First-principles data

rev-vdW-DF2//r2SCAN+rVV10 run on hydroxylated wurtzite ZnO(10-10), with 3.0 terminal OH, 3.0 bridging OH and 3.0 H2O per nm², reaction O-H* + SiCl4 → O-SiCl3* + HCl (first ligand exchange), 1.34 nm² cell (remark: not checked against measurements) finished: E_ads before reaction (negative = bound) = -0.50 eV, reaction energy at the most stable site found, from separated reactants to separated products = -0.64 eV, reaction energy from separated reactants to adsorbed products, before desorption = 0.08 eV
rev-vdW-DF2//r2SCAN+rVV10 run on α-cristobalite SiO2(101) with 4.9 single silanols per nm², reaction O-SiHCl2* + H2O2 → O-SiHCl(OOH)* + HCl (co-reactant's ligand exchange; following O-H* + SiHCl3 → O-SiHCl2* + HCl; the grafted Si is bonded to one O of the surface), 1.63 nm² cell (remark: not checked against measurements) finished: adsorption energy E_ads of the reactant (negative = exothermic) = -0.62 eV, ΔE from infinitely separated reactants to infinitely separated products = -0.13 eV, reaction energy from separated reactants to separated products at the most favorable site found = -0.28 eV, reaction energy from isolated reactants to adsorbed products (before desorption) = -0.48 eV, energy change on desorption of the product molecule (adsorbed → gas) = 0.35 eV
rev-vdW-DF2//r2SCAN+rVV10 run on Si(100)-(2×1):F with one F on each dimer atom, etch step (*Si)2(*SiF)GeF + HF(g) → (*Si)2GeF2 + *SiHF (HF breaking the Ge-Si dimer bond; Ge in place of the reacting Si atom), A = 1.18 nm² per surface cell (remark: not checked against measurements) finished: E_ads before reaction (negative = bound) = -0.50 eV
rev-vdW-DF2//r2SCAN+rVV10 run on otherwise clean AlN(11-20), reaction H2O(g) + H* → OH* + H2(g) (exchange with a surface group; the molecule's H atom bonds to the surface group's H atom, and the rest of the molecule stays on the surface) at a surface Al atom, 1.07 nm² cell (remark: not checked against measurements) finished: adsorption energy E_ads of the reactant (negative = exothermic) = -1.98 eV, ΔE from infinitely separated reactants to infinitely separated products = -0.64 eV, reaction energy from isolated reactants to adsorbed products (before desorption) = -0.85 eV, energy change on desorption of the product molecule (adsorbed → gas) = 0.21 eV
r2SCAN+rVV10 run on H-terminated Ge(100)-(2×1) (one H per dimer atom), etch step (*Ge)2(*GeH)Ge• + CH3Cl(g) → (*Ge)2(*GeH)GeCl + CH3(g) (the dangling bond taking Cl from CH3Cl), 1.28 nm² slab model (remark: not checked against measurements) finished: adsorption energy E_ads before reaction (negative = exothermic) = -0.24 eV, relative energy of the separated products (separated reactants = 0) = -0.14 eV, reaction energy from separated reactants to adsorbed products = -0.18 eV, energy required to desorb the volatile reaction product = 0.04 eV
r2SCAN+rVV10 run on hydroxylated monoclinic HfO2(001), with 7.6 bridging OH per nm², reaction O-H* + TiCl4 → O-TiCl3* + HCl (first ligand exchange), 1.06 nm² cell (remark: not checked against measurements) finished: adsorption energy E_ads of the reactant (negative = exothermic) = -2.20 eV, ΔE from infinitely separated reactants to infinitely separated products = -1.26 eV, reaction energy from separated reactants to separated products at the most favorable site found = -1.60 eV, reaction energy from isolated reactants to adsorbed products (before desorption) = -1.87 eV, energy change on desorption of the product molecule (adsorbed → gas) = 0.61 eV
rev-vdW-DF2//r2SCAN+rVV10 run on bare anatase TiO2(101), reaction SiCl4 → SiCl3* + Cl* (dissociative adsorption), lateral cell size 1.16 nm² (remark: not checked against measurements) finished: adsorption energy E_ads of the reactant (negative = exothermic) = -0.55 eV, reaction energy ΔE (separated reactants → product) = -1.35 eV
r2SCAN+rVV10 run on amorphous Si3N4 with 4.3 NH2 and 4.3 NH per nm², etch step (*N)3Si(NH2) + HCl(g) → (*N)2SiCl(NH2) + *NH (HCl breaking the Si-N back bond), 1.16 nm² cell, Si site starting with 1.73, 1.73, 1.79 and 1.79 Å bonds to N (remark: not checked against measurements; a proton is already shared or passed in the adsorbed state; one patch of a glass that a learned potential made; one site of one small amorphous model; the surface is metastable, as it has a lower form) finished: E_ads before reaction (negative = bound) = -1.34 eV
HSE06-D3(BJ)//r2SCAN+rVV10 run on Si0.5Ge0.5(100)-2×1 capped with one F per dimer atom, etch step F2(g) → F (on a further Ge) + F (on the site's own Ge), with none of the surface's bonds parted, though Si-Ge is stretched to 2.9 Å (the first reaction of F2 near the Ge-Si dimer bond of (*Ge)2(*SiF)GeF), A = 1.22 nm² per surface cell (remark: not checked against measurements; one random arrangement of the alloy) finished: E_ads before reaction (negative = bound) = 0.00 eV
HSE06-D3(BJ)//r2SCAN+rVV10 run on fluorinated α-Al2O3(0001), with 10.2 F per nm², ligand transfer F* + SiBr4 → Br* + SiFBr3, which hands Br to a top Al atom (originally bonded to 2 O and 2 F), 1.37 nm² cell (remark: not checked against measurements; the starting site has a lower form) finished: E_ads before reaction (negative = bound) = -0.50 eV, ΔE_r from isolated reactants to desorbed products = -0.38 eV, reaction energy from the separated reactants to the adsorbed products, before desorption = -0.99 eV, energy of the desorbed gaseous product relative to its adsorbed state = 0.61 eV